* perovskite (BaTiO3)_8 cell with 1 H inserted interstitially and Sc occupying 1 of the Ti positions, most favorable arrangement found, cell and ions relaxed, space group P1, referred to pseudo-cubic axes a ≤ b ≤ c: GGA-PBEsol (remark: the same calculation in r2SCAN+rVV10 missed its lab check; the cell is polar, so this may be a frozen ferroelectric's response) frequency of the a-polarised soft phonon 119 cm^-1, ω_soft (E ∥ b) 144 cm^-1, soft-mode frequency (E ∥ c) 159 cm^-1, soft-mode dielectric strength normalised to the sum over all polar phonons (E ∥ a) 0.18, soft-mode fraction of the ionic dielectric tensor component ε_ion,bb 0.14, fractional soft-mode contribution to ε_ion along c 0.21
* rutile TiO2 with 1 Zn for Ti and 2 Ta for Ti in 16 formula units, lowest arrangement found, stress-free, space group Cm, the ideal rutile cell's axes a ≤ b: r2SCAN+rVV10 (remark: this method missed its lab check; the rutile cell can't hold a distortion that may lower it; functionals disagree on how polar it is; the cell is polar, so this may be a frozen ferroelectric's response; undoped rutile TiO2 comes out much too soft) frequency of the a-polarised soft phonon 52 cm^-1, ω_soft (E ∥ b) 52 cm^-1, soft-mode frequency (E ∥ c) 54 cm^-1, soft-mode dielectric strength normalised to the sum over all polar phonons (E ∥ a) 0.15, soft-mode fraction of the ionic dielectric tensor component ε_ion,bb 0.15, fractional soft-mode contribution to ε_ion along c 0.50
* LaLuO3 (perovskite), P21/c film in (111) orientation, strained -2% along both in-plane directions, a ≤ b ≤ c in the pseudocubic basis: r2SCAN+rVV10 (remark: this method missed its lab check; r2SCAN+rVV10 missed a lab check of how strain shifts anatase's soft mode) frequency of the a-polarised soft phonon 94 cm^-1, ω_soft (E ∥ b) 137 cm^-1, soft-mode frequency (E ∥ c) 137 cm^-1, soft-mode dielectric strength normalised to the sum over all polar phonons (E ∥ a) 0.25, soft-mode fraction of the ionic dielectric tensor component ε_ion,bb 0.17, fractional soft-mode contribution to ε_ion along c 0.17
* (001)-oriented rock-salt MgO/ZnO superlattice, 2/2 cation monolayers per period, no external stress, P4/nmm phase, a ≤ b in pseudocubic notation: GGA-PBEsol (remark: the same calculation in r2SCAN+rVV10 missed its lab check) frequency of the a-polarised soft phonon 291 cm^-1, ω_soft (E ∥ b) 291 cm^-1, soft-mode frequency (E ∥ c) 231 cm^-1, soft-mode dielectric strength normalised to the sum over all polar phonons (E ∥ a) 0.76, soft-mode fraction of the ionic dielectric tensor component ε_ion,bb 0.76, fractional soft-mode contribution to ε_ion along c 0.40
* Ruddlesden-Popper Ba4Zr3O10, (001) film at 0% biaxial strain, space group Cmce, the ideal Ruddlesden-Popper cell's axes a ≤ b: LDA (remark: the same calculation in r2SCAN+rVV10 missed its lab check; its symmetry isn't settled; r2SCAN+rVV10 missed a lab check of how strain shifts anatase's soft mode) frequency of the a-polarised soft phonon 99 cm^-1, ω_soft (E ∥ b) 99 cm^-1, soft-mode frequency (E ∥ c) 133 cm^-1, soft-mode dielectric strength normalised to the sum over all polar phonons (E ∥ a) 0.39, soft-mode fraction of the ionic dielectric tensor component ε_ion,bb 0.39, fractional soft-mode contribution to ε_ion along c 0.45
* CaO in the rock-salt structure with Mg occupying 4 of the 16 Ca sites in the cell, monoclinic Cm, one special quasirandom structure, stress-free, pseudocubic axes a ≤ b ≤ c: GGA-PBEsol (remark: the same calculation in r2SCAN+rVV10 missed its lab check) frequency of the a-polarised soft phonon 246 cm^-1, ω_soft (E ∥ b) 246 cm^-1, soft-mode frequency (E ∥ c) 85 cm^-1, soft-mode dielectric strength normalised to the sum over all polar phonons (E ∥ a) 0.11, soft-mode fraction of the ionic dielectric tensor component ε_ion,bb 0.11, fractional soft-mode contribution to ε_ion along c 0.48
* perovskite SrZrO3 with 1 W substituting for Zr and 1 Sr vacancy per 8 formula units, most favorable arrangement found, cell and ions relaxed, space group P1, referred to pseudo-cubic axes a ≤ b ≤ c: r2SCAN+rVV10 (remark: this method missed its lab check; the cell is polar, so this may be a frozen ferroelectric's response) frequency of the a-polarised soft phonon 78 cm^-1, ω_soft (E ∥ b) 94 cm^-1, soft-mode frequency (E ∥ c) 154 cm^-1, soft-mode dielectric strength normalised to the sum over all polar phonons (E ∥ a) 0.15, soft-mode fraction of the ionic dielectric tensor component ε_ion,bb 0.09, fractional soft-mode contribution to ε_ion along c 0.10